formula; case; theory; remark; result
amorphous gallium-zinc oxide (2:1 Ga:Zn); Ga atom (bonded to 4 O at 1.82 to 1.86 Å) (the higher in coupling of 2 such), pristine, quenched model 3; r2SCAN with semicore states; "such values missed their lab check; a learned potential made the glass"; ⁷¹Ga quadrupolar coupling constant C_Q 12.0 MHz
amorphous indium-gallium oxide (1:5 In:Ga); "Ga atom (bonded to 4 O; 3.50 Å from the defect) at an O vacancy (charge +2; the missing O was bonded to 3 Ga; nearest metals Ga at 1.8 Å, Ga at 1.9 Å, Ga at 3.3 Å, Ga at 3.5 Å and Ga at 3.6 Å)"; HSE06 on r2SCAN geometries; "such values missed their lab check; a learned potential made the glass; includes a lasting rearrangement of the glass"; ⁷¹Ga quadrupolar coupling constant C_Q 27.2 MHz
amorphous In-Ga oxide (In:Ga = 1:1); Ga atom (bonded to 6 O at 1.93 to 2.16 Å), defect-free, quenched sample 5; r2SCAN with semicore states; "such values missed their lab check; a learned potential made the glass"; ⁷¹Ga quadrupolar coupling constant C_Q 13.7 MHz
a-InGaZnO₄ at a low density of 5.24 g/cm³; "Ga atom (bonded to 4 O; 2.83 Å from the defect) at an O vacancy (charge +2; the missing O was bonded to 1 In, 1 Ga and 1 Zn; nearest metals Ga at 2.4 Å, In at 2.5 Å, Zn at 2.6 Å, Ga at 2.8 Å and Zn at 3.3 Å)"; LAK on r2SCAN geometries; "such values missed their lab check; a learned potential made the glass"; ⁷¹Ga quadrupolar coupling constant C_Q -13.1 MHz
amorphous In-Ga-Zn oxide (In:Ga:Zn = 2:3:1); "Ga atom (bonded to 4 O; 3.45 Å from the defect) at interstitial H (charge -1; as H on metal; nearest metals In at 2.0 Å, In at 2.0 Å, Ga at 2.6 Å, Zn at 3.2 Å and In at 3.3 Å)"; HSE06 on r2SCAN geometries; "such values missed their lab check; a learned potential made the glass; usually not the lowest form at this charge"; ⁷¹Ga quadrupolar coupling constant C_Q 10.0 MHz
amorphous In-Ga oxide (In:Ga = 1:2); Ga atom (bonded to 4 O at 1.78 to 1.89 Å), defect-free, quenched sample 8; r2SCAN with semicore states; "such values missed their lab check; a learned potential made the glass"; ⁷¹Ga quadrupolar coupling constant C_Q -18.3 MHz
amorphous Ga-Zn oxide (Ga:Zn = 1:1); "Ga atom (bonded to 4 O; 3.99 Å from the defect) at an O vacancy holding one H (charge +1; as H on metal; the missing O was bonded to 3 Ga; nearest metals Ga at 1.9 Å, Ga at 2.4 Å, Ga at 2.8 Å, Zn at 2.9 Å and Zn at 3.4 Å)"; HSE06 on r2SCAN geometries; "such values missed their lab check; a learned potential made the glass"; ⁷¹Ga quadrupolar coupling constant C_Q 15.8 MHz
amorphous gallium-zinc oxide (5:1 Ga:Zn); "Ga atom (bonded to 5 O; 3.38 Å from the defect) at an O vacancy (charge +2; the missing O was bonded to 2 Ga and 1 Zn; nearest metals Ga at 1.6 Å, Ga at 2.4 Å, Zn at 2.8 Å, Ga at 3.4 Å and Ga at 3.6 Å)"; LAK on r2SCAN geometries; "such values missed their lab check; a learned potential made the glass"; ⁷¹Ga quadrupolar coupling constant C_Q 5.7 MHz
amorphous Ga2O3; "Ga atom (bonded to 5 O; 3.71 Å from the defect) at an O vacancy with one H 2.4 Å away (charge -1; as H on metal; the missing O was bonded to 4 Ga; the metals nearest to the vacant site are Ga at 1.2 Å, Ga at 1.5 Å, Ga at 3.2 Å, Ga at 3.4 Å and Ga at 3.4 Å)"; LAK on r2SCAN geometries; "such values missed their lab check; a learned potential made the glass; metals trap two of the electrons"; ⁷¹Ga quadrupolar coupling constant C_Q 7.4 MHz
amorphous indium-gallium oxide (2:1 In:Ga); "Ga atom (bonded to 4 O; 2.51 Å from the defect) at an O vacancy with one H 4.4 Å away (charge +1; as H on metal; the missing O was bonded to 1 In and 2 Ga; the metals nearest to the vacant site are Ga at 2.1 Å, Ga at 2.5 Å, In at 2.7 Å, In at 3.1 Å and Ga at 3.2 Å)"; r2SCAN meta-GGA; "such values missed their lab check; a learned potential made the glass"; "⁷¹Ga quadrupolar coupling constant C_Q -19.0 MHz; EFG asymmetry parameter η 0.85"
amorphous phase of In-Ga-Zn-O with 1:4:1 cation stoichiometry; "Ga atom (bonded to 4 O; 3.38 Å from the defect) at an O vacancy holding one H (charge -1; as H on metal; the missing O was bonded to 3 Ga; nearest metals Ga at 1.6 Å, Ga at 1.7 Å, Ga at 2.1 Å, Ga at 3.4 Å and Ga at 3.5 Å)"; HSE06 on r2SCAN geometries; "such values missed their lab check; a learned potential made the glass; metals trap two of the electrons, and in HSE06 such forms are almost never as stable as charge +1"; ⁷¹Ga quadrupolar coupling constant C_Q -16.9 MHz
amorphous In-Ga-Zn oxide (In:Ga:Zn = 4:1:1); Ga atom (bonded to 4 O at 1.80 to 1.89 Å), defect-free, quenched sample 6; LAK on r2SCAN geometries; "such values missed their lab check; a learned potential made the glass"; ⁷¹Ga quadrupolar coupling constant C_Q 21.8 MHz